When Pt substituting for Ru (site 2 of 4) in Ta2NbRu9 [Cmmm] (11.1% Pt) is calculated with r2SCAN, the density of states within about 0.4 eV of the Fermi level is 0.935 states/eV per atom.
When Zr substituting for Hf (14-fold site) in Hf5Sb4 [P63/mcm] (1 in 20) is calculated with PBE, the density of states within about 0.4 eV of the Fermi level is 0.581 states/eV per atom.